Simulation summary

* La3 Na3 Se8 Sn2 (R3m): r²SCAN atomic volume 28.6 A^3/atom
* Ba2 Bi1 O6 Pb1 (Fm-3m): r²SCAN, for the best-conducting or the mean polarisation photon energy for an interband contribution of 1 to the imaginary permittivity (light polarized along the best-conducting direction or polarization-averaged) 0.54 eV, lowest plasmon energy (best-conducting or mean polarization) 1.72 eV
* antimony telluride iodide (SbTeI) (C2/m): r²SCAN+D4 with independent particles and HSE06's gap polarization anisotropy of the absorption onset 0.15 eV
* N1 Ti1 Zr1 (Pmn2_1): r²SCAN formation energy -1.36 eV/atom
* zirconium(I) chloride (ZrCl) (R-3m): vdW-DF3-opt2 formation energy -1.47 eV/atom [observed: formation enthalpy -63 kcal/mol (single crystal, 298.15 K)]
* As1 Ge1 Se1 (Amm2): r²SCAN+rVV10 lowest optical phonon frequency at Γ 35 cm⁻¹, ω_max(Γ) with LO–TO splitting 329 cm⁻¹
* Ir1 O6 Pt2 (C2/m): r²SCAN largest atomic magnetic moment 0.37 μB, magnetisation μ0M 0.00 T, magnetic energy difference ΔE = E_other − EFM (lowest-energy other order) -14 meV per magnetic atom
* C2 K2 O5 (Amm2): r²SCAN density 2.32 g/cm3, E_coh 5.11 eV/atom
* C1 La2 N4 (R-3m): r²SCAN+rVV10 calculated Kane energy parameter of the lowest vertical band-to-band transition 0.06 eV
* Ce1 O6 Zr2 (Pca2_1): r²SCAN, at 0 K, by one route spontaneous polarization 25.3 μC/cm2
* Bi8 I1 Ni8 S1 (P4): r²SCAN+rVV10 spin polarization P of the electric current (P < 0 for minority spin) 0.0 %, Fermi velocity (RMS average) 3.22 10⁵ m/s, minimum directional plasma frequency 1.60 eV, resistivity–mean free path product 27.5 10⁻¹⁶ Ω m², (ρλ)_min (best transport axis) 12.7 10⁻¹⁶ Ω m², (ρλ)_max (worst axis) 65.8 10⁻¹⁶ Ω m²
* Ge1 Rh1 Sr2 (P4/nmm): r²SCAN atomic volume 32.6 A^3/atom
* Cl1 I1 Nb1 S2 (C2/m): HSE calculated smallest valence-to-conduction band separation at the same k-point 2.21 eV
* cupric selenide (CuSe) (F-43m): PBEsol, Reuss's bound at 300 K bulk modulus in the Reuss approximation at 300 K calculated with the PBEsol functional 79.1 GPa
* scandium oxide hydroxide (ScO(OH)) (R3m): r²SCAN+rVV10 density 3.11 g/cm3, formation energy with respect to competing phases 45 meV per atom [observed: ScO(OH) (orthorhombic, Cmcm): density 3020 kg/m³]
* NiRhAs (P4/nmm): r²SCAN magnetization M 0.00 μB per atom